r2SCAN+SOC gives free holes in brizziite (sodium antimonate) (remark: The holes are so heavy that they may hop rather than move in bands, which the calculation assumes) a thermopower S with 1e+18 carriers/cm³ at 900 K of 941 uV/K, a thermopower S with 1e+19 carriers/cm³ at 900 K of 742 uV/K, a thermopower S with 1e+20 carriers/cm³ at 900 K of 544 uV/K and a thermopower S with 1e+21 carriers/cm³ at 900 K of 347 uV/K.
r2SCAN+SOC gives Ba2NCl [R-3m] (remark: The undoped crystal's own electrons and holes change the coefficient by 10 μV/K or more up to 10¹⁸ per cm³ at 900 K, and the second set's often at heavier doping and lower temperature too. Those values hang on the gap, and on giving electrons and holes the same relaxation time. r2SCAN usually makes a gap too narrow. HSE06 gives these bands a gap of 1.88 eV) a S_undoped(600 K) of -727 uV/K and a S_undoped(900 K) of -558 uV/K.
r2SCAN+rVV10 predicts that diaboleite (Pb2Cu(OH)4Cl2) has a vib. free energy (50 K) of 124 meV/atom, a vib. free energy (100 K) of 121 meV/atom, a vib. free energy (200 K) of 107 meV/atom, a vib. free energy (298 K) of 87 meV/atom, a vib. free energy (600 K) of -9 meV/atom and a vib. free energy (1000 K) of -185 meV/atom.
HSE06+SOC predicts that free holes in monoclinic HgCd2S3 [Cc, monoclinic] has a thermopower S with 1e+18 carriers/cm³ at 300 K of 583 uV/K, a thermopower S with 1e+19 carriers/cm³ at 300 K of 386 uV/K, a thermopower S with 1e+20 carriers/cm³ at 300 K of 197 uV/K and a thermopower S with 1e+21 carriers/cm³ at 300 K of 59 uV/K.